The (001) surface of HfTa2Si6 [C222] (6.6 Å film) was studied in PBEsol, where its work function equals 4.18 eV.
Within PBEsol, the (10-10) surface of AlVC2 [P63mc] (11.4 Å film) is found to have a mean distance to the nearest neighbour of 1.923 Å, a distance between the film's outermost nuclei of 10.09 Å and a shortest distance between two atoms of 1.839 Å.
Within PBEsol, the (010) face of Ca1 Sn1 Sr1 [No. 62] (10.3 Å film) is found to have a theoretical smallest direct gap of 0.251 eV.
Ge4SSe2Te [Pm] was studied in rev-vdW-DF2, where its lattice constant a equals 4.450 Å, its lattice constant b equals 3.919 Å, its lattice constant c equals 11.07 Å and its β of the conventional cell equals 90.64 °.
Within r²SCAN, the (100) face of Ga1 Si1 Th1 [No. 119] (8.3 Å film) is found to have a density of states within about 0.2 eV of the Fermi level of 0.574 states/eV per atom.
Within PET-OMAD-S (machine-learned potential), Ge1 N8 Si2 Sn3 [No. 6] is found to have a shear modulus (Hill average) of 29.25 GPa, a Young's modulus (Hill average) of 82.22 GPa, a highest zone-centre vibration of the computed cell of 942.6 cm⁻¹, an energy of mixing from GeSi5N8 and GeSn5N8 in the Pm structure of 65.17 meV/atom, a Poisson's ratio (Hill average) of 0.406 and a Vickers hardness (empirical estimate) of 4.416 GPa.
Within r²SCAN, Na2 Nb1 O6 Ta1 [No. 146] is found to have a mean electron effective mass of 0.75 electron masses.
A sheet of HgTiO2Cl2 was studied in LDA (remark: doubtful), where its ionization potential equals 7.87 eV.
The (001) face of C1 N2 Nb1 Ti2 [No. 71] (4.6 Å film) was studied in PBE, where its work function equals 3.06 eV.
The Nb_Ta defect in Ba1 O3 Ta1 [No. 221] (25% Nb) was studied in PBE, where its density of states within about 0.4 eV of the Fermi level equals 0.247 states/eV per atom.
EuZn2As2 [P-3m1] was studied in PBEsol, where its volume equals 20.8 Å³ per atom.
Within PET-MAD-S 1.6 (machine-learned potential), the (001) face of naquite (iron monosilicide) (8.8 Å film) is found to have a surface energy of 2.68 J/m².
Within AM05, the V_Ti^0 defect (site 2 of 2) in C2 Hg1 Pb1 Ti4 [No. 187] (32-atom cell) is found to have a density of states within about 0.4 eV of the Fermi level of 0.532 states/eV per atom.
Within WC, an atomically thin sheet of lead sulfide (PbS) is found to have a theoretical band gap of 1.64 eV.
Nb1 P1 Se1 [No. 71] was studied in PBE (remark: doubtful: it includes the strain energy of another functional's geometry), where its formation energy equals -0.72 eV per atom.
Within PBE, the (110) face of indium (In) [No. 139] (4.9 Å film) is found to have a work function of 4.03 eV. Experiment gives In (I4/mmm) a work function of 4.1 eV.